compound  space group  system  method  remark  result
wurtzite GaN with Ca on 8.33% of the cation sites and Ti on 8.33% of the cation sites  -  (0001) film at +2% biaxial strain, one quasi-random Ga40Ca4Ti4N48 cell  r²SCAN+rVV10  not checked against measurements  unit-cell parameter a 3.304 angstrom; c-axis lattice parameter 5.130 angstrom
zinc blende Al0.67Sc0.33N doped with Ge on 6.25% of cation sites, charge-compensated by cation vacancies on 2.08% of cation sites  -  unstressed, disorder represented by a single Al28Sc16Ge3N48 quasirandom cell  r²SCAN+rVV10  not checked against measurements  unit-cell parameter a 4.542 angstrom
La-doped zinc-blende Al0.67Sc0.33N (4.17% of cations replaced)  -  unstressed, disorder represented by a single Al30Sc16La2N48 quasirandom cell  DFT-r2SCAN  not checked against measurements  unit-cell parameter a 4.586 angstrom
polar orthorhombic (Pca21) HfO2 with Al on 6.25% of the cation sites and compensating vacancies on 1.56% of the O sites  -  (001) film, biaxial strain ε = +1%, one quasi-random cation arrangement in a Hf30Al2O63 cell  DFT-r2SCAN  not checked against measurements  unit-cell parameter a 5.296 angstrom; lattice constant b 5.060 angstrom; c-axis lattice parameter 5.020 angstrom
rock-salt GaN doped with 8.33 at.% Er (cation basis)  -  unstressed, disorder represented by a single Ga44Er4N48 quasirandom cell  DFT-PBEsol  not checked against measurements  unit-cell parameter a 4.284 angstrom
layered hexagonal (held flat) ZnO with Mg on 16.7% of the cation sites  -  clamped to the wurtzite phase's (0001) plane at -2% biaxial strain, one quasi-random Zn40Mg8O48 cell  DFT-PBEsol  not checked against measurements  unit-cell parameter a 3.172 angstrom; c-axis lattice parameter 5.279 angstrom
CaHfO3 crystallized in a perovskite lattice  -  (001) epilayer with +3% biaxial strain, sp. gr. P21/m, pseudocubic a ≤ b  DFT-PBEsol  not checked against measurements  cell parameter a 4.094 angstrom; lattice parameter b 4.094 angstrom; c-axis lattice constant 3.912 angstrom; V_cell/Z 65.52 Å³; ⟨B–X–B⟩ angle (B = octahedral cation, X = bridging anion) 147.0 deg; maximum absolute deviation of the lattice angles α, β, γ from 90° 1.9 deg
Gd-doped zinc-blende AlN (16.7% of cations replaced)  -  unstressed, disorder represented by a single Al40Gd8N48 quasirandom cell  DFT-PBEsol  not checked against measurements  unit-cell parameter a 4.525 angstrom
Zn-Ti co-doped wurtzite AlN with 16.7% Zn and 16.7% Ti on the cation sites  -  (0001) film, biaxial strain ε = -3%, one quasi-random cation arrangement in an Al32Zn8Ti8N48 cell  DFT-PBEsol  not checked against measurements  unit-cell parameter a 3.073 angstrom; c-axis lattice parameter 5.153 angstrom
anatase TiO2 co-doped with 2 Y on Ti and 2 F on O sites per 8 formula units  -  lowest-energy arrangement identified, zero stress, space group P-1, ideal anatase cell setting with a ≤ b  DFT (LDA)  not checked against measurements; the anatase cell is partly reconstructed  cell parameter a 3.608 angstrom; lattice parameter b 3.719 angstrom; c-axis lattice constant 10.693 angstrom; V_cell/Z 35.37 Å³; maximum absolute deviation of the lattice angles α, β, γ from 90° 9.6 deg
wurtzite Al0.75Sc0.25N with Y on 16.7% of the cation sites  -  (0001) film at -1% biaxial strain, one quasi-random Al28Sc12Y8N48 cell  DFT (LDA)  not checked against measurements  unit-cell parameter a 3.301 angstrom; c-axis lattice parameter 5.043 angstrom
RhLa  No. 63  setting with a shortest and b longest  DFT-PBEsol  -  a-axis lattice constant 3.931 angstrom; lattice parameter b 11.212 angstrom; c-axis lattice parameter 4.106 angstrom
polar orthorhombic (Pca21) HfO2 with Sc on 6.25% of the cation sites and compensating vacancies on 1.56% of the O sites  -  (111) film, biaxial strain ε = -2%, one quasi-random cation arrangement in a Hf30Sc2O63 cell  DFT-r2SCAN  not checked against measurements  unit-cell parameter a 5.190 angstrom; lattice constant b 4.991 angstrom; c-axis lattice parameter 5.048 angstrom
polar orthorhombic (Pca21) ZrO2 with Yb on 18.8% of the cation sites and compensating vacancies on 4.69% of the O sites  -  unstressed, disorder represented by a single Zr26Yb6O61 quasirandom cell  DFT-r2SCAN  not checked against measurements; the polar phase is strongly distorted  unit-cell parameter a 5.248 angstrom; lattice constant b 5.134 angstrom; c-axis lattice parameter 5.151 angstrom
perovskite KTaO3  -  (001) film at +3% biaxial strain, space group Amm2, pseudocubic axes a ≤ b  DFT-PBEsol  not checked against measurements  cell parameter a 4.106 angstrom; lattice parameter b 4.106 angstrom; c-axis lattice constant 3.931 angstrom; V_cell/Z 66.28 Å³; ⟨B–X–B⟩ angle (B = octahedral cation, X = bridging anion) 171.9 deg
Al-doped polar orthorhombic (Pca2_1) HfO2 with Al on 6.25% of cation sites, compensating vacancies on 1.56% and uncompensated vacancies on 3.12% of the O sites  -  unstressed, disorder represented by a single Hf30Al2O61 quasirandom cell  r²SCAN+rVV10  not checked against measurements  unit-cell parameter a 5.211 angstrom; lattice constant b 4.989 angstrom; c-axis lattice parameter 5.011 angstrom